Computed values

SnCrAgSe4 [Imma, No. 74] by GGA-PBEsol => average DOS within approximately ±0.4 eV of the Fermi level 0.308 states/eV per atom, spin polarization ratio near the Fermi energy 21.42 %, largest single-site spin moment (m_max) 2.641 μB
ZrHfS2Te2 [C2/m, No. 12] by r2SCAN+D3(BJ) => average DOS within approximately ±0.4 eV of the Fermi level 0.301 states/eV per atom
La2Pd2Bi [P4/mbm], neutral Pd vacancy, 30-atom cell by r²SCAN => average DOS within approximately ±0.4 eV of the Fermi level 0.588 states/eV per atom
Al6Cu2CoRu [P3m1, No. 156], neutral Cu vacancy (V_{Cu}) (next to 8 Al and 3 Ru), 40 atoms/cell by HSE12s => average DOS within approximately ±0.4 eV of the Fermi level 0.323 states/eV per atom
Sc3As2 [Pnma, No. 62], Sn replacing As (Sn_{As}) (7-fold site), substituted fraction x = 1/16 by GGA-PBEsol => average DOS within approximately ±0.4 eV of the Fermi level 0.822 states/eV per atom
Ga2Pt3Sr [P6/mmm, No. 191] by HSE => average DOS within approximately ±0.4 eV of the Fermi level 0.229 states/eV per atom
Ta2NbMoS8 [Pmm2], neutral S vacancy (next to 1 Nb and 2 Ta), 24-atom cell by rVV10 => average DOS within approximately ±0.4 eV of the Fermi level 0.446 states/eV per atom
Ta2NbWS8 [P3m1], P substituting for S (site 4 of 8), 1 in 32 by rVV10 => average DOS within approximately ±0.4 eV of the Fermi level 0.524 states/eV per atom
BiMg8 [I4/mmm, No. 139] by HSE => average DOS within approximately ±0.4 eV of the Fermi level 0.350 states/eV per atom
TiRuRhAl [F-43m] by HSE => average DOS within approximately ±0.4 eV of the Fermi level 0.034 states/eV per atom
Mo3TiS2Se6 [P3m1, No. 156] by r2SCAN+rVV10 => average DOS within approximately ±0.4 eV of the Fermi level 0.124 states/eV per atom
GaAgSc2 [Fm-3m, No. 225], neutral interstitial C atom (C_{i}), 32 atoms/cell by N12 => average DOS within approximately ±0.4 eV of the Fermi level 0.759 states/eV per atom
Pd6TaCa [P4/mmm, No. 123] by GGA-PBEsol => average DOS within approximately ±0.4 eV of the Fermi level 0.442 states/eV per atom
PdS (palladium monosulfide) [P-3m1, No. 164], neutral S vacancy (V_{S}), +2% biaxial strain in the (0001) plane, 36-atom supercell by TPSS => average DOS within approximately ±0.4 eV of the Fermi level 0.570 states/eV per atom
Co3V [Pm-3m, No. 221], Ag replacing Co (Ag_{Co}), substituted fraction x = 1/24 by r²SCAN => average DOS within approximately ±0.4 eV of the Fermi level 0.817 states/eV per atom
CrB-type tantalum monoboride, Nb replacing Ta (Nb_{Ta}), 12.5% Nb substitution by GGA-PBEsol => average DOS within approximately ±0.4 eV of the Fermi level 0.212 states/eV per atom